Computed values

- CrBaAsO6 (space group P312), at 300 kelvin: r2SCAN+U frequency below which heat is carried (50%) 59 cm-1, frequency below which heat is carried (90%) 183 cm-1
- MnCoTeO6 (space group P42nm), at 600 kelvin: r2SCAN+U frequency below which heat is carried (50%) 92 cm-1, frequency below which heat is carried (90%) 192 cm-1
- thorite (ThSiO4), at 300 kelvin: r²SCAN frequency below which heat is carried (50%) 60 cm-1, frequency below which heat is carried (90%) 162 cm-1
- Ba3SnO (space group Imma), at 300 K: r2SCAN+rVV10 frequency below which heat is carried (50%) 54 cm-1, frequency below which heat is carried (90%) 235 cm-1